(001) nickel(II) metavanadate surface in C2/c, slab thickness = 5.3 Å; PBEsol+DMFT; largest lasting moment of a d shell in the paramagnet: 1.891 μB; largest instantaneous moment of a d shell: 1.927 μB
PbSe<sub>2</sub>Sn<sub>3</sub>Te<sub>2</sub> in Imm2; hybrid DFT (HSE06); calculated band gap: 0.2 eV